Calculated properties

Formula  Space group  Case  Theory  Remark  Result
Rh  Fm-3m  Sb migration by the vacancy mechanism, on Rh's site, paired with a vacancy of Rh  RPBE on r2SCAN geometries  not checked against measurements  migration barrier (in all three dimensions) 1.80 eV; top of the highest hop in which the guest moves (above the lowest guest-vacancy pair) 0.80 eV; solute-vacancy binding energy (positive if they attract) 0.45 eV
B2Ta  #191  Zn diffusion by exchange with a vacancy, on Ta's site, paired with a vacancy of Ta  PBEsol on r2SCAN geometries  not checked against measurements; an upper bound; activation energies built on it missed their lab check  migration barrier (within the (001) plane) 5.57 eV; upper bound on the migration barrier (in all three dimensions) 7.95 eV; top of the highest hop in which the guest moves (above the lowest guest-vacancy pair) 0.09 eV